DFT results

We ran PBE on Ca2ZnAlGe2 in P-6m2 and found that its E_form is -0.47 eV atom⁻¹.
When cotunnite (lead chloride) in Pnma is calculated with LDA, the absorption length at 30.4 nm (TDDFT) is 27.7 nm, the absorption length at 58.4 nm (TDDFT) is 9.2 nm, the reflectivity at 30.4 nm (TDDFT) is 0.31 %, the reflectivity at 58.4 nm (TDDFT) is 9.2 % and the α⁻¹(30.4 nm)/α⁻¹(58.4 nm) is 3.0.
When Li4PdHg2Cd in I4/mmm is calculated with r²SCAN, the mass per unit volume is 8.25 g/cm3, the energy above the convex hull of competing phases is 31 meV/atom, the cohesive energy is 1.90 eV atom⁻¹ and the total DOS at the Fermi energy is 0.29 per eV per atom.
When CaNiCuP2 in I-4m2 is calculated with r²SCAN, the net magnetization is 0.00 μ_B/atom.
We ran r²SCAN on ordered CuTe0.5Se0.5 in P-4m2 and found that its mass per unit volume is 6.20 g/cm3, its energy above the convex hull of competing phases is 9 meV/atom, its cohesive energy is 3.28 eV atom⁻¹ and its total DOS at the Fermi energy is 0.68 per eV per atom.
We ran HSE06 on ordered BiBr0.5Cl0.5 in Cm and found that its calculated band gap is 1.11 eV.
We ran PBEsol on CNaO2Ti2 in P-3m1 and found that its electrical resistivity of a square nanowire 8 nm wide at room temperature is 25.2 μΩ·cm.
We ran r²SCAN on CdLaRh in P-62m and found that its mass per unit volume is 8.56 g/cm3, its energy above the convex hull of competing phases is 28 meV/atom, its cohesive energy is 4.11 eV atom⁻¹ and its total DOS at the Fermi energy is 0.51 per eV per atom.